{"formula": "hexagonal Hf₃Rh₃Ni₂B", "sg": "P6̄2m, #189", "case": "V_Ni⁰ defect, 27-atom cell, from the pure elements", "xc": "r²SCAN+rVV10", "defect formation energy [eV]": 1.69}
{"formula": "monoclinic Ba₂YB₂O₆Cl", "sg": "P2₁/m, #11", "case": "V_Ba⁰ defect (11-fold site), 48-atom cell, from the pure elements", "xc": "r²SCAN+rVV10", "remark": "doubtful: it includes the strain energy of another functional's geometry", "defect formation energy [eV]": 9.54}
{"formula": "monoclinic Sc₄Al₃N₇", "sg": "Cm, #8", "case": "V_Al⁰ defect (site 1 of 3), 42-atom cell, from the pure elements", "xc": "r2SCAN", "defect formation energy [eV]": 8.17}
{"formula": "orthorhombic ordered In₀.₂Al₀.₈P₀.₈As₀.₂", "sg": "Imm2, #44", "case": "V_P⁰ defect (site 2 of 4), 30-atom cell, from the pure elements", "xc": "r²SCAN+D3(BJ)", "defect formation energy [eV]": 4.71}
{"formula": "TiTaCu", "sg": "P4/nmm", "case": "neutral Ti vacancy, 24-atom cell, from the pure elements", "xc": "r2SCAN", "defect formation energy [eV]": 3.15}
{"formula": "orthorhombic HfGeSi₂O₈", "sg": "Immm, #71", "case": "V_O⁰ defect (next to 2 Si), 36-atom cell, from the pure elements", "xc": "MS2", "remark": "doubtful: it includes the strain energy of another functional's geometry", "defect formation energy [eV]": 6.33}
{"formula": "In3Al2N5", "sg": "Imm2", "case": "neutral In interstitial, 30-atom cell, from the pure elements", "xc": "HSE06", "remark": "doubtful: it includes the strain energy of another functional's geometry", "defect formation energy [eV]": 8.17}
{"formula": "ScCr2Pd9", "sg": "P4/mmm", "case": "neutral Pd vacancy (site 1 of 4), 48-atom cell, from the pure elements", "xc": "PBEsol", "remark": "not the ground state", "defect formation energy [eV]": 1.80}
{"formula": "monoclinic Ca₃Mg₂Ag", "sg": "C2/m, #12", "case": "Bᵢ⁰ defect, 36-atom cell, from the pure elements", "xc": "SG4", "remark": "doubtful: it includes the strain energy of another functional's geometry", "defect formation energy [eV]": 1.42}
{"formula": "body-centered tetragonal niobium dioxide", "sg": "I4₁/a, #88", "case": "V_O⁰ defect (site 2 of 4), 48-atom cell, O-rich", "xc": "LDA", "remark": "doubtful: it includes the strain energy of another functional's geometry", "defect formation energy [eV]": 6.46}
{"formula": "TaPt3Se8", "sg": "P-3m1", "case": "neutral Pt vacancy (site 1 of 2), 36-atom cell, from the pure elements", "xc": "r²SCAN+rVV10", "defect formation energy [eV]": 3.77}
{"formula": "PtNi3Al4", "sg": "I4/mmm", "case": "neutral Ni-on-Pt antisite, 32-atom cell, from the pure elements", "xc": "LDA", "remark": "doubtful: it includes the strain energy of another functional's geometry", "defect formation energy [eV]": 0.78}